Computed values

We ran G0W0@ωB97X-D3(BJ)//ωB97X-D3(BJ) on gaseous BCl2(OH) (name: dichloro(hydroxy)borane) (remark: not checked against measurements) and found that its binding energy of occupied level 9 (counted from the highest, with levels of like energy grouped) is 20.1 eV, its binding energy of occupied level 10 (counted from the highest, with levels of like energy grouped) is 25.7 eV, its binding energy of occupied level 11 (counted from the highest, with levels of like energy grouped) is 26.4 eV and its binding energy of occupied level 12 (counted from the highest, with levels of like energy grouped) is 33.3 eV.